Calculated properties

Task: estimate the r2SCAN with semicore states result for a Ga atom (bonded to 4 O at 1.83 to 1.86 Å) in amorphous InGaZnO4 (cooled at 3 K/ps) (defect-free, quenched sample 1) (remark: such values missed their lab check; a learned potential made the glass).
Answer: quadrupole interaction constant C_Q of the ⁷¹Ga nucleus -19.2 MHz